DFT results

We ran r²SCAN on amorphous Zr67La28Ti5 (remark: a learned potential made the glass) and found that its density is 6.415 g/cm3, its average CN is 12.1, its average bond distance is 3.338 Å and its formation energy per atom (E_form) is 0.181 eV atom⁻¹.
When non-crystalline Si21.5Al8.4B8.4O48N13.6 is calculated with r²SCAN+rVV10 (remark: a learned potential made the glass), the density is 2.423 g/cm3, the Young's modulus E is 94.4 GPa, the average cation coordination number is 3.78, the average bond distance is 1.643 Å and the formation energy per atom (E_form) is -2.44 eV atom⁻¹.
We ran a learned potential on non-crystalline Al19.9Si9.3Ta6.4O64.4 and found that its density is 3.699 g/cm3, its total atom concentration is 74.55 atoms/nm³ and its average cation coordination number is 4.438.
We ran r²SCAN on amorphous titanium-aluminum-lanthanum (55 at.% Ti, 26 at.% Al and 19 at.% La) (remark: a learned potential made the glass) and found that its density is 4.756 g/cm3, its average CN is 12.0, its average bond distance is 3.062 Å and its formation energy per atom (E_form) is -0.0460 eV atom⁻¹.
When non-crystalline Ta14.4Si11.2La6.4O68 is calculated with a learned potential, the density is 5.518 g/cm3, the total atom concentration is 67.87 atoms/nm³ and the average cation coordination number is 5.412.
When amorphous Ge35As15Sb5Te45 is calculated with r²SCAN+rVV10 (remark: a learned potential made the glass), the density is 5.373 g/cm3, the Young's modulus E is 26.6 GPa, the average CN is 2.94, the average bond distance is 2.655 Å and the formation energy per atom (E_form) is 0.0675 eV atom⁻¹.
We ran r²SCAN on amorphous B40Mo31W19Ti10 (remark: a learned potential made the glass) and found that its density is 10.17 g/cm3, its average CN is 11.6, its average bond distance is 2.561 Å and its formation energy per atom (E_form) is -0.142 eV atom⁻¹.
When amorphous Fe60Co20B14Zr6 is calculated with r²SCAN (remark: a learned potential made the glass), the density is 7.596 g/cm3, the average CN is 12.3, the average bond distance is 2.536 Å and the formation energy per atom (E_form) is 0.00275 eV atom⁻¹.
We ran r²SCAN+rVV10 on non-crystalline Si20.4K12.2B8.2O59.2 (remark: a learned potential made the glass) and found that its density is 2.132 g/cm3, its average bond distance is 2.115 Å and its formation energy per atom (E_form) is -2.73 eV atom⁻¹.
When amorphous Ge27Si22Sb12Se39 is calculated with r²SCAN+rVV10 (remark: a learned potential made the glass), the density is 4.384 g/cm3, the Young's modulus E is 37.1 GPa, the average CN is 3.11, the average bond distance is 2.459 Å and the formation energy per atom (E_form) is -0.109 eV atom⁻¹.
When amorphous Fe77B15Nb8 is calculated with r²SCAN (remark: a learned potential made the glass), the density is 7.548 g/cm3, the average CN is 12.2, the average bond distance is 2.541 Å and the formation energy per atom (E_form) is 0.0653 eV atom⁻¹.
When amorphous iron-nickel-phosphorus (50 at.% Fe, 33 at.% Ni and 17 at.% P) is calculated with r²SCAN (remark: a learned potential made the glass), the density is 7.614 g/cm3, the average CN is 12.2, the average bond distance is 2.530 Å and the formation energy per atom (E_form) is -0.135 eV atom⁻¹.